DFT results

Bi2PrO4Br (No. 123) by r²SCAN -> Pr 5d electron count per atom (filled states) 1.1, VBM-referenced center of mass of the occupied Pr 5d partial DOS -2.72 eV, Bi 6s electron count per atom (filled states) 1.8, VBM-referenced center of mass of the occupied Bi 6s partial DOS -8.35 eV, Bi 6p electron count per atom (filled states) 1.4, VBM-referenced center of mass of the occupied Bi 6p partial DOS -3.29 eV
WScRa2O6 (No. 166) by r2SCAN+U -> Sc 3d electron count per atom (filled states) 1.3, VBM-referenced center of mass of the occupied Sc 3d partial DOS -4.63 eV, W 5d electron count per atom (filled states) 3.3, VBM-referenced center of mass of the occupied W 5d partial DOS -5.24 eV, O 2p electron count per atom (filled states) 5.1, VBM-referenced center of mass of the occupied O 2p partial DOS -4.11 eV
Sn3TeSe2 (No. 71) by r2SCAN+rVV10 -> Sn 5s electron count per atom (filled states) 1.9, E_F-referenced center of mass of the occupied Sn 5s partial DOS -6.51 eV, Sn 5p electron count per atom (filled states) 1.8, Te 5s electron count per atom (filled states) 1.8, E_F-referenced center of mass of the occupied Te 5s partial DOS -11.87 eV, Te 5p electron count per atom (filled states) 4.3
Ir3Ga2Al (P4/mmm) by r²SCAN -> Ir 5d electron count per atom (filled states) 8.1, E_F-referenced center of mass of the occupied Ir 5d partial DOS -3.99 eV, Ga 4s electron count per atom (filled states) 1.0, E_F-referenced center of mass of the occupied Ga 4s partial DOS -9.01 eV, Ga 4p electron count per atom (filled states) 2.2, E_F-referenced center of mass of the occupied Ga 4p partial DOS -5.86 eV
Zn5CuTi4 (No. 123) by r²SCAN -> Ti 3d electron count per atom (filled states) 3.2, E_F-referenced center of mass of the occupied Ti 3d partial DOS -1.46 eV, Cu 3d electron count per atom (filled states) 9.8, E_F-referenced center of mass of the occupied Cu 3d partial DOS -3.16 eV, Zn 3d electron count per atom (filled states) 9.9, E_F-referenced center of mass of the occupied Zn 3d partial DOS -7.28 eV
PtPdLaGe2 (No. 129) by r²SCAN -> La 5d electron count per atom (filled states) 2.1, E_F-referenced center of mass of the occupied La 5d partial DOS -2.69 eV, La 4f electron count per atom (filled states) 0.2, E_F-referenced center of mass of the occupied La 4f partial DOS -2.11 eV, Pd 4d electron count per atom (filled states) 9.2, E_F-referenced center of mass of the occupied Pd 4d partial DOS -3.41 eV
Cm4NiRh3 (No. 25) by r²SCAN -> Rh 4d electron count per atom (filled states) 8.4, E_F-referenced center of mass of the occupied Rh 4d partial DOS -2.44 eV
C6H6F4N2O3 (P21) by r2SCAN+rVV10 -> N 2p electron count per atom (filled states) 3.6, VBM-referenced center of mass of the occupied N 2p partial DOS -6.11 eV, F 2p electron count per atom (filled states) 5.3, VBM-referenced center of mass of the occupied F 2p partial DOS -5.91 eV
RuZn2La3Sr3O12 (No. 8) by r²SCAN -> La 5d electron count per atom (filled states) 1.2, VBM-referenced center of mass of the occupied La 5d partial DOS -2.99 eV, La 4f electron count per atom (filled states) 0.2, VBM-referenced center of mass of the occupied La 4f partial DOS -2.15 eV, Zn 3d electron count per atom (filled states) 9.9, VBM-referenced center of mass of the occupied Zn 3d partial DOS -5.05 eV
NaAlTa(PO4)3 (R3c) by r²SCAN -> Al 3p electron count per atom (filled states) 0.8, VBM-referenced center of mass of the occupied Al 3p partial DOS -5.66 eV, Ta 5d electron count per atom (filled states) 2.4, VBM-referenced center of mass of the occupied Ta 5d partial DOS -5.12 eV, P 3p electron count per atom (filled states) 1.1, VBM-referenced center of mass of the occupied P 3p partial DOS -5.46 eV
Pt4Er3 (No. 148) by r²SCAN -> Er 5d electron count per atom (filled states) 2.0, E_F-referenced center of mass of the occupied Er 5d partial DOS -3.30 eV, Pt 5d electron count per atom (filled states) 9.0, E_F-referenced center of mass of the occupied Pt 5d partial DOS -3.36 eV
Ag2RhY3 (No. 164) by r²SCAN -> Y 4d electron count per atom (filled states) 2.1, E_F-referenced center of mass of the occupied Y 4d partial DOS -2.01 eV, Rh 4d electron count per atom (filled states) 8.4, E_F-referenced center of mass of the occupied Rh 4d partial DOS -2.24 eV, Ag 4d electron count per atom (filled states) 9.7, E_F-referenced center of mass of the occupied Ag 4d partial DOS -5.36 eV
PdNiSrAs2 (No. 139) by r²SCAN -> As 4p electron count per atom (filled states) 3.9, E_F-referenced center of mass of the occupied As 4p partial DOS -3.58 eV
CrFeKS3 (No. 11) by r²SCAN -> K 3p electron count per atom (filled states) 6.0, E_F-referenced center of mass of the occupied K 3p partial DOS -14.43 eV, Fe 3d electron count per atom (filled states) 6.4, E_F-referenced center of mass of the occupied Fe 3d partial DOS -3.49 eV, Cr 3d electron count per atom (filled states) 4.7, E_F-referenced center of mass of the occupied Cr 3d partial DOS -2.76 eV
C22H24CuN14O6 (No. 2) by r2SCAN+rVV10 -> N 2p electron count per atom (filled states) 3.3, VBM-referenced center of mass of the occupied N 2p partial DOS -4.64 eV, H 1s electron count per atom (filled states) 0.6, VBM-referenced center of mass of the occupied H 1s partial DOS -6.08 eV
EuAu2Cl8 (I422) by r2SCAN+rVV10 -> Eu 5d electron count per atom (filled states) 1.4, Eu 4f electron count per atom (filled states) 6.6, E_F-referenced center of mass of the occupied Eu 4f partial DOS -0.35 eV, Au 5d electron count per atom (filled states) 9.1, E_F-referenced center of mass of the occupied Au 5d partial DOS -4.81 eV, Cl 3p electron count per atom (filled states) 5.4
Mg2FeTeO6 (P1) by r2SCAN+U -> Fe 3d electron count per atom (filled states) 6.2, VBM-referenced center of mass of the occupied Fe 3d partial DOS -3.35 eV, Te 5s electron count per atom (filled states) 0.7, VBM-referenced center of mass of the occupied Te 5s partial DOS -10.99 eV, Te 5p electron count per atom (filled states) 1.2, VBM-referenced center of mass of the occupied Te 5p partial DOS -7.02 eV
CdNi2Pr2 (No. 127) by r²SCAN -> Pr 5d electron count per atom (filled states) 2.5, E_F-referenced center of mass of the occupied Pr 5d partial DOS -1.99 eV, Ni 3d electron count per atom (filled states) 8.9, E_F-referenced center of mass of the occupied Ni 3d partial DOS -1.65 eV, Cd 4d electron count per atom (filled states) 9.9, E_F-referenced center of mass of the occupied Cd 4d partial DOS -8.89 eV
Ba3Ag9In2 (Immm) by r²SCAN -> Ba 5p electron count per atom (filled states) 6.0, E_F-referenced center of mass of the occupied Ba 5p partial DOS -13.89 eV, Ag 4d electron count per atom (filled states) 9.9, E_F-referenced center of mass of the occupied Ag 4d partial DOS -4.83 eV, In 5s electron count per atom (filled states) 1.6, E_F-referenced center of mass of the occupied In 5s partial DOS -5.31 eV
SrIrSn3 (I4mm) by r²SCAN -> Ir 5d electron count per atom (filled states) 8.3, E_F-referenced center of mass of the occupied Ir 5d partial DOS -2.64 eV, Sn 5s electron count per atom (filled states) 1.5, E_F-referenced center of mass of the occupied Sn 5s partial DOS -7.31 eV, Sn 5p electron count per atom (filled states) 2.8, E_F-referenced center of mass of the occupied Sn 5p partial DOS -2.97 eV
Al2Rb2P2S9 (No. 31) by r2SCAN+rVV10 -> Rb 4p electron count per atom (filled states) 6.0, VBM-referenced center of mass of the occupied Rb 4p partial DOS -9.80 eV, Al 3p electron count per atom (filled states) 1.6, P 3p electron count per atom (filled states) 2.8, S 3p electron count per atom (filled states) 4.7, VBM-referenced center of mass of the occupied S 3p partial DOS -2.13 eV
AlPd4Mg2La (No. 166) by r²SCAN -> Al 3p electron count per atom (filled states) 2.4, E_F-referenced center of mass of the occupied Al 3p partial DOS -3.79 eV
AuNiLaCa (No. 38) by r²SCAN -> La 5d electron count per atom (filled states) 2.4, E_F-referenced center of mass of the occupied La 5d partial DOS -2.00 eV, La 4f electron count per atom (filled states) 0.2, E_F-referenced center of mass of the occupied La 4f partial DOS -1.53 eV, Ni 3d electron count per atom (filled states) 9.0, E_F-referenced center of mass of the occupied Ni 3d partial DOS -1.53 eV
C13H9CdN5S5 (No. 2) by r2SCAN+rVV10 -> Cd 4d electron count per atom (filled states) 10, VBM-referenced center of mass of the occupied Cd 4d partial DOS -6.97 eV, C 2p electron count per atom (filled states) 2.6, VBM-referenced center of mass of the occupied C 2p partial DOS -4.96 eV, N 2p electron count per atom (filled states) 3.7, VBM-referenced center of mass of the occupied N 2p partial DOS -3.98 eV